Calculated properties

Cu7S4 [P1, #1], (0 1 1)-oriented surface by DFT-r2SCAN -> surface energy 0.32 J/m²